Calculated properties

We ran DFT (PBEsol) on a rhenium-on-sulfur substitution (site 1 of 3) in C3Cu2S3 (P-1, no. 2) (1/12 substitution) and found that its density of states within about 0.4 eV of the Fermi energy is 0.311 states/eV per atom.